Simulation summary

DFT-r2SCAN run on ScZr3Fe8 [R3m] finished: root-mean-square Fermi velocity = 3.47 10⁵ m/s, excess of the majority spin's squared plasma frequency over the minority's = 1.9 eV²